Computed values

A surface Si atom (bonded to 3 O, and to S of the adsorbate; 1.4 Å below the adsorbate-free surface's top heavy atom) beside reacted atomic S (turned into HOS (with OH from the slab, on Si)) on (101)-oriented α-cristobalite SiO₂ with a single-silanol surface concentration of 4.9 × 10¹⁴ cm⁻² (surface coverage 0.61 nm⁻²) was studied in r2SCAN+rVV10 (remark: other products may be lower), where its Si-O bond length (min) equals 1.61 Å, its longest Si–O bond equals 1.63 Å and its bond length between surface Si and adsorbate S equals 2.13 Å.